Calculated properties

CoSi2 in P6/mmm was studied in revTPSS (remark: doubtful: it includes the strain energy of another functional's geometry), where its formation energy per atom equals 0.19 eV atom⁻¹. Measurements on CoSi2 (Fm-3m) find a formation enthalpy of -102.93 kJ/mol.

Within WC, orthorhombic RuInO<sub>3</sub> in Pnma (remark: doubtful: it includes the strain energy of another functional's geometry) is found to have a formation energy per atom of -1.20 eV atom⁻¹.

Within DFT-LDA, orthorhombic C<sub>8</sub>H<sub>6</sub>Br<sub>2</sub>N<sub>2</sub> in Pca2<sub>1</sub> (remark: doubtful: it includes the strain energy of another functional's geometry) is found to have a formation energy per atom of -0.11 eV atom⁻¹.

Within rSCAN, monoclinic PbGe<sub>2</sub>Br<sub>6</sub> in C2/m (remark: doubtful: it includes the strain energy of another functional's geometry) is found to have a formation energy per atom of -0.83 eV atom⁻¹.